Compound	Space group	Case	Functional	Remark	Enthalpy of formation [eV per atom]
Bi2S4Zn	P-3m1	-	PET-OMat-S+D3(BJ) (machine-learned potential)	-	-0.38
Cd2Hg3S3Se2	R-3m	-	vdW-DF	doubtful: it includes the strain energy of another functional's geometry	-0.34
AlGaSb2	Pmm2	-	r2SCAN	-	-0.24
Au5CuIn2	Pmm2	-	PBEsol	-	-0.12
Fe3Co4Ge	P4/mmm	-	PET-OMat-S (machine-learned potential)	-	-0.11
NbNi7	P-6m2	-	LDA	doubtful: it includes the strain energy of another functional's geometry	-0.13
AgHgInTe3	Cm	-	LDA	-	-0.13
Mo2Se8Sn	P-3m1	-	HSE06+D3(BJ)	doubtful: it includes the strain energy of another functional's geometry	0.14
MoPd5Si4	P4/mmm	-	MACE-MPA-0 (machine-learned potential)	-	-0.23
niobium(IV) selenide	Pa-3	-	vdW-DF3-opt2	-	-0.44
GaAl2Bi3	P3m1	-	optPBE-vdW	-	0.02
As3BIn4N2	R3m	-	SCAN+rVV10	doubtful: it includes the strain energy of another functional's geometry	0.02
Ca2Co2N3	C2/m	-	PBEsol	-	-0.54
Hg2SnSiAs4	I-42m	-	PET-MAD-S 1.6 (machine-learned potential)	-	-0.02
Zr3Pd3Al2Ga	Amm2	Amm2 order with 50% unlike pairs	SCAN	doubtful: it includes the strain energy of another functional's geometry	-0.93
ZrIr6Al	P4/mmm	-	LDA	doubtful: it includes the strain energy of another functional's geometry	-0.57